DFT results

Crystal  Case  Method  Remark  Result
loss of one H atom from adsorbed HCOOH to the Mo(321) surface, leaving HCOO* and H*, at a (CH₃)₃CN precoverage of 3.0 per nm²  A = 1.67 nm²  rev-vdW-DF2  not checked against measurements; the layer rearranges into a lower form than its reference; the layer rearranges into a higher form than its reference, and a lower one may exist; the layer has a lower arrangement that the search missed; the search may have missed a lower arrangement of the layer  reaction energy for separately adsorbed reactants and products -1.70 eV
bond cleavage in adsorbed SiBrI₂ yielding SiBrI* + I* on the Mo/Si termination of tetragonal MoSi₂(110)  -  rev-vdW-DF2  not checked against measurements  reaction energy for separately adsorbed reactants and products -0.20 eV
Ge(100)-(2×1):H with one H per dimer atom  etch step (*Ge)2GeBr2 + Br2(g) → (*Ge)GeBr3 + *GeBr (Br2 breaking the Ge-Ge back bond; once the site has reacted with 1 HBr), in-plane cell area of 1.28 nm²  r²SCAN+rVV10  not checked against measurements  ΔE_rxn from isolated reactants to product -1.18 eV; reaction energy ΔE at the best site identified (product minus isolated reactants) -1.42 eV
Al(CH₃)₂Cl* → Al(CH₃)₂* + Cl* on Al/Ni-terminated NiAl(110) with 7.5 preadsorbed CH₃ per nm²  A = 0.94 nm²  r²SCAN+rVV10//rev-vdW-DF2  this method puts whole depositions too far uphill; an adsorbed state may be short-lived; the layer rearranges into a higher form than its reference, and a lower one may exist; the layer has a lower arrangement that the search missed  reaction energy for separately adsorbed reactants and products -0.04 eV
loss of one H atom from adsorbed CH₂NCH₂ to the Pt(111) surface, leaving CH₂NCH* and H*  -  optB88-vdW//rev-vdW-DF2  not checked against measurements  reaction energy for separately adsorbed reactants and products 0.03 eV
dissociation step Si₂H₆(ad) → 2 SiH₃(ad) on the HfSi(210) slab terminated by Si atoms (lattice constants b < c < a)  -  RPBE//rev-vdW-DF2  not checked against measurements; an adsorbate has partly split  reaction energy for separately adsorbed reactants and products 0.02 eV
surface dissociation of adsorbed H₂ to 2 adsorbed H atoms on the aluminum-terminated (101̄1) facet of Ni₂Al₃  -  RPBE//rev-vdW-DF2  not checked against measurements  reaction energy for separately adsorbed reactants and products -0.73 eV
Cl/NH-terminated β-Si₃N₄(0001) (6.0 Cl/nm², 6.0 NH/nm²)  etch step (*N)2(*NH)SiCl + HF(g) → (*N)2SiClF + *NH2 (HF breaking the Si-N back bond (to *NH)), in-plane cell area of 1.50 nm²  HSE06-D3(BJ)//r²SCAN+rVV10  not checked against measurements; other bonds change too  reaction energy ΔE at the best site identified (product minus isolated reactants) 1.44 eV
the reaction cyclo[CH(O)CHCHCHCHCH]* + O* → cyclo[CCHCH(O)CHCHCH]* + OH* on W(110)  -  rev-vdW-DF2  not checked against measurements  reaction energy for separately adsorbed reactants and products 0.77 eV
reaction Al(N(CH3)2)3Cl* → Al(N(CH3)2)2Cl* + N(CH3)2* on Al/Cu-terminated θ-CuAl2(101)  -  optB88-vdW//rev-vdW-DF2  this method puts whole depositions too far uphill; the surface itself rearranges  reaction energy for separately adsorbed reactants and products -0.50 eV
reaction Ti(NH3)CpCl* → TiCpCl* + NH3* on N/Ti-terminated TiN(100)  -  r²SCAN+rVV10//rev-vdW-DF2  this method puts whole depositions too far uphill  reaction energy for separately adsorbed reactants and products -0.17 eV
CHOH* → HCO* + H* step on ZrSi₂(021) with Si termination and axes c < a < b  -  RPBE//rev-vdW-DF2  not checked against measurements  reaction energy for separately adsorbed reactants and products -0.68 eV
bond-breaking step that turns adsorbed C₂H₅ into adsorbed CH₃CH plus hydrogen adatom on Al/Ru-terminated RuAl(110)  -  RPBE//rev-vdW-DF2  not checked against measurements  reaction energy for separately adsorbed reactants and products -0.25 eV
Co(tmeda)Cl₂(ads) + Zn(ads) → Co(tmeda)Cl(ads) + ZnCl(ads) on Co(0001)  tmeda: tetramethylethylenediamine  optB88-vdW//rev-vdW-DF2  this method puts whole depositions too far uphill; a bond is so stretched that an adsorbate may be little more than its pieces; a pose with a barely broken bond is lower  reaction energy for separately adsorbed reactants and products 0.23 eV
reaction Ni(cyclo[C(CHCH3)CHCHCHCH])* → Ni* + cyclo[C(CHCH3)CHCHCHCH]* on Ni/Si-terminated NiSi(010) (axes b < a < c)  -  rev-vdW-DF2  this method puts whole depositions too far uphill; a bond is so stretched that an adsorbate may be little more than its pieces  reaction energy for separately adsorbed reactants and products -0.34 eV
the reaction Hf(NH2)F4* → HfF4* + NH2* on Hf/N-terminated HfN(100)  -  rev-vdW-DF2  this method puts whole depositions too far uphill  reaction energy for separately adsorbed reactants and products 1.06 eV